When Hf1 S1 [#109] (-2% biaxial strain in the (001) plane) is calculated with MACE-MPA-0+D3(BJ) (machine-learned potential), the lowest optical phonon at the zone centre (negative if imaginary) is 100.5 cm⁻¹. When Cu4 Te4 Ti1 [#121] is calculated with WC+SOC, the theoretical band gap is 0.83 eV. We ran DFT-PBEsol on Ge1 Sn4 Te5 [#79] (+2.25% shear strain between [100] and [001]) (remark: doubtful: the gap is so narrow that the bands may be crossed or inverted) and found that its theoretical band gap is 0.12 eV. We ran DFT (LDA) on 1T-TaS2 [P-3m1] (+3.6% uniaxial strain along [11-20], other dimensions held) and found that its density of states within about 0.2 eV of the Fermi level is 0.575 states/eV per atom and its mean Fermi velocity is 4.803 10⁵ m/s. When Al1 Mo3 Ta1 W3 [#146] (on the lattice of TaNb3Mo3Al) is calculated with HISS, the theoretical band gap is 0.00 eV. We ran PET-OMat-S (machine-learned potential) on As2 Ga2 In2 P1 Sb1 [#6] and found that its lowest optical phonon at the zone centre (negative if imaginary) is 50.18 cm⁻¹. When NbZr3Ga2 [Fmm2] is calculated with DFT-r2SCAN, the volume is 19.4 Å³/atom. We ran DFT-PBEsol on LaCoAl6 [P4/mmm] and found that its elastic constant C33 is 165.5 GPa, its elastic constant C44 is 57.17 GPa, its Poisson's ratio (Hill average) is 0.242, its longitudinal speed of sound in a polycrystal is 6.401 km/s, its transverse speed of sound in a polycrystal is 3.732 km/s and its elastic Debye temperature is 468.1 K.